{"formula": "Na2Pt3Te4", "sg": "Fmmm", "xc": "SCAN", "computed energy gap [eV]": 0.00}